{"formula": "Li(110) [Im3̄m]/VIr₃(100) [Pm3̄m] interface, lattice match 4", "xc": "r²SCAN+rVV10", "W_sep [J/m2]": 3.38, "shortest film–substrate distance [Å]": 2.58, "contact potential Vc [eV]": -1.96}
{"formula": "RuAl(100) [Pm3̄m]/SrS(100) [Fm3̄m] interface", "xc": "r²SCAN+rVV10", "remark": "this method failed a lab check: work of separation", "W_sep [J/m2]": 1.64}
{"formula": "Fm-3m BaO(100) on Pnma La2TiO5(100)", "xc": "r²SCAN+rVV10", "W_sep [J/m2]": 1.30, "shortest film–substrate distance [Å]": 2.37, "interfacial dipole energy [eV]": -1.84}
{"formula": "R-3m CdCl2(0001) on F-43m GaAs(111)A, fit 2", "xc": "r²SCAN+rVV10", "W_sep [J/m2]": 0.276, "shortest film–substrate distance [Å]": 3.11, "interfacial dipole energy [eV]": -0.0896}
{"formula": "Pm-3m BaNbO3(110) on R-3c GaF3(10-14)", "xc": "r²SCAN+rVV10", "remark": "this method failed a lab check: work of separation", "W_sep [J/m2]": 2.13}
{"formula": "GaF₃(101̄4) [R3̄c]/AlAs(110) [F4̄3m] interface", "xc": "r²SCAN+rVV10", "W_sep [J/m2]": 1.35, "shortest film–substrate distance [Å]": 1.76, "interfacial dipole energy [eV]": 1.93}
{"formula": "P42/mnm ZnF2(100) on Immm Rb2PtS2(011)", "xc": "r²SCAN+rVV10", "W_sep [J/m2]": 0.335, "shortest film–substrate distance [Å]": 2.78, "interfacial dipole energy [eV]": 1.79}
{"formula": "I4/mcm Ta2Si(101) on Pmc21 AlGaN2(110) [wurtzite (10-10)]", "xc": "r²SCAN+rVV10", "remark": "this method failed a lab check: work of separation", "W_sep [J/m2]": 2.49}
{"formula": "Cmcm Zr3AlN(021) on P42/mnm GeO2(110)", "xc": "r²SCAN+rVV10", "remark": "this method failed a lab check: work of separation", "W_sep [J/m2]": 3.06}
{"formula": "P63/mmc GaS(0001) on P21/m V2O5(001)", "xc": "r²SCAN+rVV10", "W_sep [J/m2]": 0.212, "shortest film–substrate distance [Å]": 3.10, "interfacial dipole energy [eV]": -1.35}
{"formula": "SrN₂O₆(111) [Pa3̄]/SrZn₂As₂(0001) [P3̄m1] interface", "xc": "r²SCAN+rVV10", "W_sep [J/m2]": 0.283, "shortest film–substrate distance [Å]": 2.22, "interfacial dipole energy [eV]": -0.0954}
{"formula": "SiTe₂(011̄1) [P3̄m1]/AlSb(110) [F4̄3m] interface", "xc": "r²SCAN+rVV10", "remark": "this method failed a lab check: work of separation", "W_sep [J/m2]": 0.460}
{"formula": "P4/nmm TaMoN(001) on R3m MoS2(0001)", "xc": "r²SCAN+rVV10", "remark": "this method failed a lab check: work of separation", "W_sep [J/m2]": 0.900}
{"formula": "Ir(111) [Fm3̄m]/TiSi₂(010) [Fddd] interface, lattice match 3", "xc": "r²SCAN+rVV10", "W_sep [J/m2]": 5.32, "shortest film–substrate distance [Å]": 2.30, "contact potential Vc [eV]": 0.964}
{"formula": "Al(001) bonded to AlF₃(011̄2)", "xc": "r²SCAN+rVV10", "remark": "this method failed a lab check: a work of adhesion's change between two substrates", "W_sep [J/m2]": 0.380, "work of adhesion (limited to the metal's work of cohesion) [J/m2]": 0.380, "wetting angle [deg]": 133}
{"formula": "KF(100) [Fm3̄m]/MgSiAs₂(001) [I4̄2d] interface", "xc": "r²SCAN+rVV10", "W_sep [J/m2]": 0.136, "shortest film–substrate distance [Å]": 3.06, "interfacial dipole energy [eV]": -0.270}